* Ca2MnO4 (Pbam), (010) surface, 9.2 Å film: r2SCAN surface formation energy 1.77 J/m^2
* Mg3Y3IrPt2 (P-62m), (10-10) surface, 6.3 Å film: HSE06 (remark: doubtful: it includes the strain energy of another functional's geometry) surface formation energy 1.22 J/m^2